Relaxed structures from a DFT study of TaI5 adsorbed on Al-terminated Al3Ta(110) precovered with 5.7 I per nm²

They can include metastable forms and reference structures, such as a clean host or a free molecule. Learned potentials proposed many of the starting structures, and made any amorphous part.

A slab (Al66I13Ta19), relaxed in rev-vdW-DF2 with the first 48 atoms held:
98
Lattice="10.8783 0 0 -2.7196 12.8247 0 0 0 30" pbc="T T F"
Al 1.36 2.138 6
Al 4.079 2.138 6
Al 6.799 2.138 6
Al 9.518 2.138 6
Al -1.36 6.412 6
Al 1.36 6.412 6
Al 4.079 6.412 6
Al 6.799 6.412 6
Al -1.36 10.687 6
Al 1.36 10.687 6
Al 4.079 10.687 6
Al 6.799 10.687 6
Al 0 0 7.36
Ta 2.72 0 7.36
Al 5.439 0 7.36
Ta 8.159 0 7.36
Ta 0 4.275 7.36
Al 2.72 4.275 7.36
Ta 5.439 4.275 7.36
Al 8.159 4.275 7.36
Al 0 8.55 7.36
Ta 2.72 8.55 7.36
Al 5.439 8.55 7.36
Ta 8.159 8.55 7.36
Al 1.36 2.138 8.72
Al 4.079 2.138 8.72
Al 6.799 2.138 8.72
Al 9.518 2.138 8.72
Al -1.36 6.412 8.72
Al 1.36 6.412 8.72
Al 4.079 6.412 8.72
Al 6.799 6.412 8.72
Al -1.36 10.687 8.72
Al 1.36 10.687 8.72
Al 4.079 10.687 8.72
Al 6.799 10.687 8.72
Ta 0 0 10.079
Al 2.72 0 10.079
Ta 5.439 0 10.079
Al 8.159 0 10.079
Al 0 4.275 10.079
Ta 2.72 4.275 10.079
Al 5.439 4.275 10.079
Ta 8.159 4.275 10.079
Ta 0 8.55 10.079
Al 2.72 8.55 10.079
Ta 5.439 8.55 10.079
Al 8.159 8.55 10.079
Al 1.366 2.144 11.415
Al 4.091 2.124 11.419
Al 6.801 2.127 11.421
Al 9.517 2.144 11.417
Al 1.349 6.425 11.423
Al 6.809 6.406 11.416
Al 9.515 6.421 11.449
Al -1.36 10.677 11.411
Al 1.357 10.685 11.409
Al 6.793 10.67 11.412
Al 4.073 6.413 11.457
Al 4.084 10.686 11.466
Ta 2.724 0.023 12.723
Ta 8.17 0.031 12.738
Ta 0.003 4.299 12.726
Ta 5.442 4.253 12.7
Ta 2.704 8.56 12.716
Al 8.162 4.248 12.95
Ta 8.149 8.521 12.88
Al 0.014 0.051 12.974
Al 2.729 4.309 13.048
Al 5.401 8.54 13.027
Al 0 8.551 12.964
Al 2.729 12.82 12.997
Al 6.704 10.812 14.026
Al 6.811 2.143 14.144
Al 1.383 2.166 14.122
Al 4.069 2.163 14.136
Al 9.516 2.153 14.127
Al 6.742 6.32 14.108
Al 1.406 6.442 14.121
Al 1.432 10.655 14.091
Al -1.313 10.774 14.098
Al 4.074 6.413 14.236
Al 9.529 6.321 14.255
Al 4.074 10.677 14.273
I 7.821 9.264 15.895
I 7.755 5.421 16.427
I 0.259 7.072 16.45
I 0.225 11.146 16.441
I 5.402 1.85 16.517
I 0.032 2.065 16.53
I 3.918 6.014 16.799
I 4.191 10.648 16.866
I 7.871 11.926 19.07
I 6.228 7.686 19.541
I -1.033 8.826 19.913
Ta 7.397 9.801 20.613
I 4.977 10.853 21.235
I 8.086 9.758 23.173

A slab (Al66I13Ta19), relaxed in rev-vdW-DF2 with the first 48 atoms held:
98
Lattice="10.8783 0 0 -2.7196 12.8247 0 0 0 30" pbc="T T F"
Al 1.36 2.138 6
Al 4.079 2.138 6
Al 6.799 2.138 6
Al 9.518 2.138 6
Al -1.36 6.412 6
Al 1.36 6.412 6
Al 4.079 6.412 6
Al 6.799 6.412 6
Al -1.36 10.687 6
Al 1.36 10.687 6
Al 4.079 10.687 6
Al 6.799 10.687 6
Al 0 0 7.36
Ta 2.72 0 7.36
Al 5.439 0 7.36
Ta 8.159 0 7.36
Ta 0 4.275 7.36
Al 2.72 4.275 7.36
Ta 5.439 4.275 7.36
Al 8.159 4.275 7.36
Al 0 8.55 7.36
Ta 2.72 8.55 7.36
Al 5.439 8.55 7.36
Ta 8.159 8.55 7.36
Al 1.36 2.138 8.72
Al 4.079 2.138 8.72
Al 6.799 2.138 8.72
Al 9.518 2.138 8.72
Al -1.36 6.412 8.72
Al 1.36 6.412 8.72
Al 4.079 6.412 8.72
Al 6.799 6.412 8.72
Al -1.36 10.687 8.72
Al 1.36 10.687 8.72
Al 4.079 10.687 8.72
Al 6.799 10.687 8.72
Ta 0 0 10.079
Al 2.72 0 10.079
Ta 5.439 0 10.079
Al 8.159 0 10.079
Al 0 4.275 10.079
Ta 2.72 4.275 10.079
Al 5.439 4.275 10.079
Ta 8.159 4.275 10.079
Ta 0 8.55 10.079
Al 2.72 8.55 10.079
Ta 5.439 8.55 10.079
Al 8.159 8.55 10.079
Al 1.367 2.14 11.417
Al 4.085 2.126 11.415
Al 6.801 2.129 11.423
Al 9.518 2.142 11.425
Al 1.35 6.417 11.425
Al 6.804 6.404 11.417
Al 9.511 6.409 11.446
Al -1.356 10.685 11.373
Al 1.364 10.694 11.397
Al 6.793 10.673 11.409
Al 4.079 6.415 11.459
Al 4.08 10.69 11.467
Ta 8.167 0.029 12.741
Ta 0.004 4.291 12.719
Ta 5.442 4.262 12.694
Ta 2.705 8.545 12.708
Ta 2.727 0.031 12.866
Al 8.162 4.254 12.942
Al -0.007 8.498 12.948
Ta 8.142 8.495 12.875
Al 5.465 0.016 12.988
Al -0.003 0.066 12.975
Al 2.732 4.333 13.043
Al 5.401 8.523 13.031
Al 1.472 10.567 14.002
Al -1.41 10.675 13.971
Al 6.696 10.799 14.023
Al 1.351 2.229 14.128
Al 4.097 2.23 14.128
Al 6.819 2.162 14.146
Al 9.511 2.171 14.142
Al 6.745 6.294 14.126
Al 1.393 6.426 14.134
Al -1.331 6.299 14.264
Al 4.073 6.412 14.257
Al 4.083 10.691 14.259
I 7.893 9.314 15.933
I 0.092 11.901 15.919
I 7.902 5.44 16.432
I 5.362 1.972 16.542
I 0.376 7.23 16.47
I 0.075 1.988 16.552
I 4.155 6.387 16.85
I 4.061 10.772 16.854
I 7.316 11.718 19.043
I 1.027 9.951 19.341
I 2.386 0.56 19.92
I 8.598 8.331 19.959
Ta -1.324 10.863 20.237
I -1.467 10.944 22.847

A slab (Al66I13Ta19), relaxed in rev-vdW-DF2 with the first 48 atoms held:
98
Lattice="10.8783 0 0 -2.7196 12.8247 0 0 0 30" pbc="T T F"
Al 1.36 2.138 6
Al 4.079 2.138 6
Al 6.799 2.138 6
Al 9.518 2.138 6
Al -1.36 6.412 6
Al 1.36 6.412 6
Al 4.079 6.412 6
Al 6.799 6.412 6
Al -1.36 10.687 6
Al 1.36 10.687 6
Al 4.079 10.687 6
Al 6.799 10.687 6
Al 0 0 7.36
Ta 2.72 0 7.36
Al 5.439 0 7.36
Ta 8.159 0 7.36
Ta 0 4.275 7.36
Al 2.72 4.275 7.36
Ta 5.439 4.275 7.36
Al 8.159 4.275 7.36
Al 0 8.55 7.36
Ta 2.72 8.55 7.36
Al 5.439 8.55 7.36
Ta 8.159 8.55 7.36
Al 1.36 2.138 8.72
Al 4.079 2.138 8.72
Al 6.799 2.138 8.72
Al 9.518 2.138 8.72
Al -1.36 6.412 8.72
Al 1.36 6.412 8.72
Al 4.079 6.412 8.72
Al 6.799 6.412 8.72
Al -1.36 10.687 8.72
Al 1.36 10.687 8.72
Al 4.079 10.687 8.72
Al 6.799 10.687 8.72
Ta 0 0 10.079
Al 2.72 0 10.079
Ta 5.439 0 10.079
Al 8.159 0 10.079
Al 0 4.275 10.079
Ta 2.72 4.275 10.079
Al 5.439 4.275 10.079
Ta 8.159 4.275 10.079
Ta 0 8.55 10.079
Al 2.72 8.55 10.079
Ta 5.439 8.55 10.079
Al 8.159 8.55 10.079
Al 1.367 2.14 11.416
Al 4.085 2.125 11.415
Al 6.8 2.128 11.421
Al 9.517 2.142 11.424
Al 1.35 6.417 11.425
Al 6.804 6.404 11.415
Al 9.511 6.409 11.445
Al -1.356 10.685 11.373
Al 1.364 10.693 11.397
Al 6.793 10.675 11.408
Al 4.077 6.414 11.458
Al 4.081 10.689 11.475
Ta 8.166 0.031 12.742
Ta 0.004 4.293 12.72
Ta 5.442 4.261 12.693
Ta 2.705 8.542 12.711
Ta 2.728 0.031 12.865
Al 8.162 4.255 12.942
Al -0.007 8.5 12.947
Ta 8.142 8.498 12.87
Al 5.465 0.011 12.991
Al -0.003 0.067 12.971
Al 2.732 4.331 13.037
Al 5.399 8.524 13.04
Al 1.473 10.568 14.002
Al -1.408 10.678 13.97
Al 6.688 10.802 14.016
Al 1.351 2.229 14.129
Al 4.098 2.23 14.128
Al 6.82 2.161 14.142
Al 9.511 2.172 14.139
Al 6.745 6.301 14.119
Al 1.394 6.425 14.137
Al -1.334 6.305 14.261
Al 4.076 6.401 14.255
Al 4.081 10.685 14.287
I 7.9 9.341 15.926
I 0.091 11.897 15.923
I 7.884 5.451 16.43
I 5.387 1.949 16.534
I 0.361 7.252 16.462
I 0.057 1.975 16.551
I 4.069 6.204 16.848
I 4.04 10.68 16.891
I 7.594 11.766 19.247
I 0.049 10.001 19.39
I 6.642 8.111 19.476
Ta 8.554 9.591 20.57
I -1.272 7.392 21.75
I 8.034 10.706 22.908

A slab (Al66I13Ta19), relaxed in rev-vdW-DF2 with the first 48 atoms held:
98
Lattice="10.8783 0 0 -2.7196 12.8247 0 0 0 30" pbc="T T F"
Al 1.36 2.138 6
Al 4.079 2.138 6
Al 6.799 2.138 6
Al 9.518 2.138 6
Al -1.36 6.412 6
Al 1.36 6.412 6
Al 4.079 6.412 6
Al 6.799 6.412 6
Al -1.36 10.687 6
Al 1.36 10.687 6
Al 4.079 10.687 6
Al 6.799 10.687 6
Al 0 0 7.36
Ta 2.72 0 7.36
Al 5.439 0 7.36
Ta 8.159 0 7.36
Ta 0 4.275 7.36
Al 2.72 4.275 7.36
Ta 5.439 4.275 7.36
Al 8.159 4.275 7.36
Al 0 8.55 7.36
Ta 2.72 8.55 7.36
Al 5.439 8.55 7.36
Ta 8.159 8.55 7.36
Al 1.36 2.138 8.72
Al 4.079 2.138 8.72
Al 6.799 2.138 8.72
Al 9.518 2.138 8.72
Al -1.36 6.412 8.72
Al 1.36 6.412 8.72
Al 4.079 6.412 8.72
Al 6.799 6.412 8.72
Al -1.36 10.687 8.72
Al 1.36 10.687 8.72
Al 4.079 10.687 8.72
Al 6.799 10.687 8.72
Ta 0 0 10.079
Al 2.72 0 10.079
Ta 5.439 0 10.079
Al 8.159 0 10.079
Al 0 4.275 10.079
Ta 2.72 4.275 10.079
Al 5.439 4.275 10.079
Ta 8.159 4.275 10.079
Ta 0 8.55 10.079
Al 2.72 8.55 10.079
Ta 5.439 8.55 10.079
Al 8.159 8.55 10.079
Al 1.367 2.14 11.417
Al 4.085 2.126 11.415
Al 6.801 2.129 11.423
Al 9.518 2.142 11.425
Al 1.35 6.417 11.425
Al 6.804 6.404 11.417
Al 9.511 6.409 11.446
Al -1.355 10.684 11.373
Al 1.364 10.694 11.397
Al 6.793 10.673 11.409
Al 4.079 6.415 11.459
Al 4.08 10.69 11.467
Ta 8.167 0.029 12.741
Ta 0.004 4.291 12.719
Ta 5.442 4.262 12.694
Ta 2.705 8.545 12.708
Ta 2.728 0.031 12.866
Al 8.162 4.254 12.942
Al -0.007 8.498 12.948
Ta 8.142 8.495 12.875
Al 5.465 0.016 12.988
Al -0.003 0.066 12.975
Al 2.732 4.333 13.043
Al 5.401 8.523 13.031
Al 1.472 10.567 14.002
Al -1.409 10.674 13.972
Al 6.696 10.798 14.023
Al 1.351 2.229 14.129
Al 4.097 2.23 14.128
Al 6.819 2.162 14.146
Al 9.511 2.171 14.142
Al 6.745 6.294 14.126
Al 1.393 6.425 14.134
Al -1.331 6.299 14.264
Al 4.074 6.412 14.257
Al 4.084 10.691 14.259
I 7.892 9.314 15.934
I 0.092 11.9 15.919
I 7.903 5.441 16.431
I 5.362 1.973 16.542
I 0.378 7.229 16.47
I 0.075 1.987 16.553
I 4.158 6.392 16.849
I 4.063 10.777 16.854
I 7.326 11.712 19.044
I 1.036 9.942 19.344
I 2.397 0.551 19.926
I 8.605 8.324 19.96
Ta -1.315 10.856 20.239
I -1.458 10.934 22.85

A slab (Al66I13Ta19), relaxed in rev-vdW-DF2 with the first 48 atoms held:
98
Lattice="10.8783 0 0 -2.7196 12.8247 0 0 0 30" pbc="T T F"
Al 1.36 2.138 6
Al 4.079 2.138 6
Al 6.799 2.138 6
Al 9.518 2.138 6
Al -1.36 6.412 6
Al 1.36 6.412 6
Al 4.079 6.412 6
Al 6.799 6.412 6
Al -1.36 10.687 6
Al 1.36 10.687 6
Al 4.079 10.687 6
Al 6.799 10.687 6
Al 0 0 7.36
Ta 2.72 0 7.36
Al 5.439 0 7.36
Ta 8.159 0 7.36
Ta 0 4.275 7.36
Al 2.72 4.275 7.36
Ta 5.439 4.275 7.36
Al 8.159 4.275 7.36
Al 0 8.55 7.36
Ta 2.72 8.55 7.36
Al 5.439 8.55 7.36
Ta 8.159 8.55 7.36
Al 1.36 2.138 8.72
Al 4.079 2.138 8.72
Al 6.799 2.138 8.72
Al 9.518 2.138 8.72
Al -1.36 6.412 8.72
Al 1.36 6.412 8.72
Al 4.079 6.412 8.72
Al 6.799 6.412 8.72
Al -1.36 10.687 8.72
Al 1.36 10.687 8.72
Al 4.079 10.687 8.72
Al 6.799 10.687 8.72
Ta 0 0 10.079
Al 2.72 0 10.079
Ta 5.439 0 10.079
Al 8.159 0 10.079
Al 0 4.275 10.079
Ta 2.72 4.275 10.079
Al 5.439 4.275 10.079
Ta 8.159 4.275 10.079
Ta 0 8.55 10.079
Al 2.72 8.55 10.079
Ta 5.439 8.55 10.079
Al 8.159 8.55 10.079
Al 1.359 2.136 11.409
Al 6.797 2.125 11.4
Al 9.518 2.126 11.401
Al -1.356 6.411 11.443
Al 1.357 6.422 11.417
Al 4.091 6.416 11.45
Al 6.811 6.404 11.422
Al -1.371 10.701 11.42
Al 1.369 10.702 11.405
Al 4.077 10.701 11.413
Al 6.791 10.677 11.449
Al 4.083 2.131 11.459
Ta 0.013 4.316 12.743
Ta 5.452 4.283 12.711
Ta 8.164 8.509 12.725
Ta 2.732 8.553 12.691
Ta 2.706 0.005 12.871
Al 8.174 4.321 12.932
Al 0.016 8.502 12.941
Ta 5.432 12.795 12.872
Al 5.417 0.002 13.013
Al 2.742 4.333 13.048
Al 5.442 8.493 13.011
Al 8.147 12.789 12.965
Al 1.364 2.195 14.05
Al 9.64 2.241 14.01
Al 6.716 2.271 14.021
Al 6.786 6.398 14.149
Al 1.393 6.457 14.149
Al -1.399 10.523 14.052
Al 1.394 10.567 14.093
Al 4.099 10.596 14.116
Al 4.068 2.223 14.242
Al 6.819 10.57 14.231
Al -1.358 6.432 14.284
Al 4.086 6.407 14.251
I 8.203 0.939 15.88
I -0.736 12.268 15.94
I 0.265 7.383 16.442
I 7.822 5.505 16.457
I 2.782 10.85 16.474
I 4.5 2.234 16.817
I 4.054 6.53 16.839
I 6.73 10.175 16.811
I 0.594 3.267 17.005
I 8.547 2.8 19.385
I 1.669 0.639 19.589
Ta 0.298 2.889 19.758
I 1.587 5.186 20.04
I -0.002 2.652 22.425
